At the r2SCAN+rVV10 level, a rhombohedral IrF₃(112̄0)/TiO₂(100) [P4₂/mnm] stack shows an ideal work of separation of 2.66 J m-2, a closest atomic contact across the interface of 1.98 Å and an interfacial dipole of 1.03 eV. At the r2SCAN+rVV10 level, Ta(110) in contact with Ti₂N(110) (anti-rutile type) shows an ideal work of separation of 3.87 J m-2, a metal–substrate work of adhesion W_a (not exceeding 2σ_metal) of 3.87 J m-2, an angle of contact of 69.3 ° and a metal–substrate distance of 1.69 Å.